First-principles data

With r²SCAN, we obtain for undissociated screw dislocation with interstitial La at its core, in silicon (Si) in Fd-3m, #227 (Burgers vector 1/2⟨110⟩, line along ⟨110⟩, core structure: glide set, reconstructed with a double period, one defect per 15.4 Å of line) a distance from La to its nearest atom (in the bulk, charge +1) of 2.91 Å and a Löwdin charge of La (in the bulk, charge +1) of 0.60 e.